{"compound": "Gd2Fe3Ni7", "space_group": "No. 65", "method": "DFT (r2SCAN)", "magnetic moment per atom [μ_B/atom]": 0.26}
{"compound": "Na2PbNiO4", "space_group": "No. 12", "system": "temperature: 300", "method": "Boltzmann equation in PET-OMat, on a structure that the potential relaxed and DFT didn't", "four-phonon scattering fraction for heat-carrying phonons at room temperature (BTE, MLIP) [%]": 3.7, "phonon mean free path at 50% cumulative lattice thermal conductivity at room temperature (BTE, machine-learning potential) [nm]": 39.0, "a-axis lattice thermal conductivity at room temperature (BTE, machine-learned potential) [W/m-K]": 2.83, "b-axis lattice thermal conductivity at room temperature (machine-learned interatomic potential, phonon BTE) [W/m-K]": 3.12, "lattice thermal conductivity along the c axis at room temperature (BTE, MLIP) [W/m-K]": 2.74}
{"compound": "(11-1) Mg6Pd3Sn surface", "space_group": "No. 15", "method": "DFT (r2SCAN)", "E_surf [J/m^2]": 0.98}
{"compound": "InGeSe", "space_group": "R-3m", "method": "r²SCAN+rVV10", "calculated Eg^dir [eV]": 0.40}